Calculated properties

At the r2SCAN+rVV10//rev-vdW-DF2 level, the decomposition of surface-bound AlHF to surface-bound AlH and fluorine adatom on Rh(111) (remark: the same calculation in rev-vdW-DF2 missed its lab check; a bond is so stretched that an adsorbate may be little more than its pieces; the slab's lower magnetic state isn't used) shows an E<sub>TS</sub> − E<sub>IS</sub>, with the adsorbed reactant as initial state of 2.43 eV.

According to transition-state theory on r2SCAN+rVV10 with PBEsol's prefactor, one adsorbed Mo atom on an Ir(110) substrate (remark: this method missed its lab check on barriers; the program warned about an electronic state; the slab's magnetism may be an artefact) has a hop frequency per pathway in the second easiest direction at 25 °C of 1.3e-16 s⁻¹, a hop frequency per pathway in the second easiest direction at 100 °C of 5.9e-11 s⁻¹, a hop frequency per pathway in the second easiest direction at 250 °C of 0.00016 s⁻¹ and a hop frequency per pathway in the second easiest direction at 400 °C of 0.59 s⁻¹.

At the PBE0-D3(BJ) level, gaseous [Hf(OEt)4]2 shows a permanent electric dipole moment of 0.25 D, an E(HOMO) of -7.21 eV, a calculated ε<sub>LUMO</sub> − ε<sub>HOMO</sub> of 6.96 eV, a ZPE of 1475.6 kJ/mol, a S°(298 K) of 1013 J/(mol K) and a strongest infrared absorption peak, harmonic wavenumber of 1211 cm^-1.

At the DFT-PBEsol level, the coincidence interface of C54 TiSi2(001) with Ru(0001) (matched at 1:3 surface cells, rotated by 29.9°, Ru strained by 2% and 1.4%, with a the shortest axis and c the longest) (remark: the same calculation in r2SCAN missed its lab check; an idealized interface) shows a thermodynamic work of adhesion of 5.19 J/m².

At the optB88-vdW//rev-vdW-DF2 level, bromine transfer from adsorbed SiBr<sub>2</sub>N(CH<sub>3</sub>)<sub>2</sub> to the Si-terminated (10-11) surface of hexagonal MoSi<sub>2</sub> to form adsorbed SiBrN(CH<sub>3</sub>)<sub>2</sub> (remark: the same calculation in rev-vdW-DF2 missed its lab check) shows an E<sub>TS</sub> − E<sub>IS</sub>, with the adsorbed reactant as initial state of 0.16 eV.

According to rev-vdW-DF2, BuNH2 adsorbed on bare Co(0001) (molecular adsorption, coverage 1.19 nm⁻²) (remark: the same calculation in r2SCAN+rVV10 missed its lab check) has an energy of adsorption, negative when adsorption is favorable of -1.29 eV.

At the DFT-r2SCAN level, β-Ga<sub>2</sub>O<sub>3</sub> (space group #12) (tetrahedrally coordinated Ga site) shows a smallest eigenvalue of the on-site force-constant matrix of Ga of 19.5 eV/Å², an intermediate principal value of the onsite force-constant tensor Φ<sub>ii</sub> of the gallium atom of 24.7 eV/Å² and an on-site spring constant k<sub>max</sub> of gallium in the direction of greatest stiffness of 26.8 eV/Å².

At the rev-vdW-DF2//r2SCAN+rVV10 level, the reaction CH3* + H* → CH4(g) (recombinative desorption) at two neighbouring top atoms (Ga-CH3 and Ga-H) on −1.5% in-plane-strained GaN(0001) surface covered with H apart from the reacting site (three-quarters of the surface atoms H-terminated, A = 1.02 nm² per cell) (remark: not checked against measurements) shows an energy change of reaction, final state = separated products of 1.94 eV, a ΔE<sub>rxn</sub> (adsorbed products, before desorption) of 1.80 eV and an energy cost of desorbing the gaseous product from the surface of 0.14 eV.